Simulation summary

hexagonal tungsten monocarbide (space group P-6m2); r2SCAN+rVV10; density of states within about 0.4 eV of the Fermi energy: 0.147 states/eV per atom
Y6Si2SbTe3 (space group P-1); MVS; density of states within about 0.4 eV of the Fermi energy: 0.220 states/eV per atom
BaAuZnIn(11-20) surface (space group R3m), 6.8-Å-thick slab; PET-MAD-S 1.6 (machine-learned potential); surface formation energy: 0.72 J m-2
Ag2Ga2Se3Te (space group C2), germanium substitutional on gallium, 1 in every 8 substituted; r²SCAN; substitution energy E_sub: 1.77 eV
Ta2Rh2In, (001) thin film, slab thickness of about 8 Å, indexed in the ordered cell, Ta atoms nearest the surface replaced with Mo; LDA; density of states within about 0.2 eV of the Fermi energy: 1.300 states/eV per atom
iron(II) diphosphate (Fe2P2O7) (space group C2/m), (0 1 0) face, 8.0-Å-thick slab; GGA-PBEsol (remark: doubtful: the cells may differ in a second way, such as a distortion that only some of them made, so their differences needn't come from the stated change); theoretical energy gap: 0.20 eV
In3Al2As5 (space group C2/m), neutral As vacancy (site 2 of 3), 30-atom cell; r²SCAN; density of states within about 0.4 eV of the Fermi energy: 0.300 states/eV per atom
Mo3Al2C (space group P4132); MGGAC; density of states within about 0.4 eV of the Fermi energy: 0.615 states/eV per atom
Ba2SrS3 (space group P-3m1), yttrium substitutional on barium, 1 in every 18 substituted; PET-OMAD-S+D3(BJ) (machine-learned potential); substitution energy E_sub: -0.26 eV
VRh3 (space group Pm-3m); vdW-DF3-opt1; density of states within about 0.4 eV of the Fermi energy: 0.759 states/eV per atom
Hf5TiCN5 (space group Pm), neutral N vacancy (site 3 of 5), 24-atom cell; GGA-PBEsol; density of states within about 0.4 eV of the Fermi energy: 0.304 states/eV per atom
Sr3Pd2As3(0 0 1) surface (space group Cmcm), 7.9-Å-thick slab; r²SCAN; surface formation energy: 0.79 J m-2